First-principles data

* the gas-phase dissociative ionization e⁻ + RhHF2 → RhF2⁺ + H + 2 e⁻: PBE0-D3(BJ)//ωB97X-D3(BJ) (remark: not checked against measurements) 0 K thermochemical limit for the reaction 12.71 eV
* reaction AlH(Me-amd)* → Al(Me-amd)* + H* on Al-terminated θ-CuAl2(001), Me-amd: N,N'-dimethylacetamidinate: harmonic transition-state theory on RPBE//rev-vdW-DF2 base-10 logarithm of the forward reaction rate constant in s⁻¹ at 200 °C 10.0, base-10 logarithm of the forward reaction rate constant in s⁻¹ at 300 °C 10.7, base-10 logarithm of the forward reaction rate constant in s⁻¹ at 400 °C 11.2, log10 of the reverse rate constant in s⁻¹ at 300 °C, per site at unit coverages 13.1
* 4H-carborundum (space group P63mc), P–H defect pair (P_C–H_i), 4H polytype, charge state 0, point group Cs: DFT-r2SCAN length of the shortest H–Si bond at the defect center 1.542 Å, total spin magnetic moment 0 μB
* Zn and W co-doped wurtzite GaN (12.5% and 4.17% of cation sites, respectively), 0 GPa, Ga40Zn6W2N48 quasirandom supercell, single configuration: DFT-HSE06 (remark: not checked against measurements) κ_⊥ (static, perpendicular to c, fixed strain) 10.44, static dielectric constant parallel to c at constant strain, ε_∥^S 12.37
* Ru_4 cluster on the clean NiAl(110) surface, most stable structure located, not reacted with the substrate: RPBE (remark: the same calculation in r2SCAN+rVV10 missed its lab check) binding energy per atom relative to isolated adatoms (positive = bound) 0.74 eV, single-atom removal energy, referenced to an isolated adatom on the surface 1.78 eV, E_f/atom, referenced to the bulk metal 1.34 eV, E_b = (E_slab + n E_atom − E_cluster/slab)/n 4.64 eV, E_frag (2 + 2 atoms, fragments adsorbed) 1.52 eV
* aqueous substitution reaction between CH3COOH and W(O)2(OH)(OW(O)2(OH)) yielding W(O)2(OH)(OC(O)(CH3)) and W(O)2(OH)2, 1 mol dm⁻³ in pure water, undissociated forms, no explicit solvent: ωB97M-V/SMD//B3LYP-D4 (remark: checked against only a few measurements) Gibbs free energy of reaction at 25 °C 33.5 kJ mol⁻¹, electronic energy change of the reaction 39.0 kJ mol⁻¹
* Mo(110) with a terrace F coverage of 3.6 nm⁻², etch step *MoO2 + *F → MoO2F(g) (the Mo is an adatom, and takes F from the terrace), surface unit cell of 1.12 nm²: r2SCAN+rVV10 interatomic Mo-F distance in the activated complex (bond made by the reaction) 2.56 Å, Mo–F separation at the saddle point (shortest of 3 bonds broken in the reaction) 2.14 Å, Mo–F separation at the saddle point (longest of 3 bonds broken in the reaction) 3.97 Å, lower bound on ν‡, the imaginary frequency at the saddle point 91 cm^-1
* MoP (space group P-6m2), free-standing 1.58 nm diameter [2-1-10] nanowire, 44 atoms per repeat, as Mo22P22: PBEsol on rescaled r2SCAN geometries (remark: this method missed its lab check on elements' work functions) work function Φ 4.55 eV
* Pca2_1 Hf0.5Zr0.5O2 (001) slab in vacuum (3 cation layers), 1 × (F⁻ adsorbate on the positive side, substitutional F at an O site on the negative side) per 26 Å² cell, Hf and Zr occupying alternate planes, polar along c: r2SCAN+rVV10 (remark: not checked against measurements) mean M–(μ_2-F) bond distance on the face with negative bound charge 2.16 Å, mean atoms-in-molecules (AIM) charge per F atom bonded to 2 cations at the negative (P−) polar face -0.76 e, mean M–(μ_2-O) bond distance on the face with negative bound charge 1.99 Å, mean atoms-in-molecules (AIM) charge per O atom bonded to 2 cations at the negative (P−) polar face -1.20 e, mean M–(μ_3-O) bond distance on the face with negative bound charge 2.16 Å, mean atoms-in-molecules (AIM) charge per O atom bonded to 3 cations at the negative (P−) polar face -1.34 e
* amorphous Al2O3 with 7.2 OH per nm², reaction Ru(tmm)(CO)3 → Ru(tmm)(CO)2* + CO (Ru(tmm)(CO)3 = tricarbonyl(trimethylenemethane)ruthenium) at a full inhibitor layer of aniline (bound by aniline + OH* → C6H6N* + H2O; 4.5 per nm²), 1.11 nm² cell, gas at 10 Pa: transition-state theory on optB88-vdW//r2SCAN+rVV10 (remark: not checked against measurements; a surface atom is drawn up, over an unknown barrier; from a constrained structure, not a true saddle; one patch of a glass that a learned potential made; the final products' energy is unknown; the slab has a lower form; with estimated vibrations) log10 of the net rate per site in s⁻¹ at 150 °C, ignoring competing reactions -70.1, log10 of the net rate per site in s⁻¹ at 250 °C, ignoring competing reactions -56.8, log10 of the net rate per site in s⁻¹ at 350 °C, ignoring competing reactions -47.7
* CH3OH(ads) → CH3(ads) + OH(ads) on Rh(211): optB88-vdW//rev-vdW-DF2 (remark: the same calculation in rev-vdW-DF2 missed its lab check; a lower path, on which other bonds change too, may exist) activation barrier relative to the adsorbed reactant 1.34 eV, transition-state energy relative to the gas-phase reactant 0.48 eV
* the gas-phase dissociative electron attachment e⁻ + AlMe2(Me-amd) → AlMe2 + Me-amd⁻, Me-amd: N,N'-dimethylacetamidinato: B2GP-PLYP-D3(BJ)//ωB97X-D3(BJ) (remark: not checked against measurements) 0 K thermochemical limit for the reaction 3.47 eV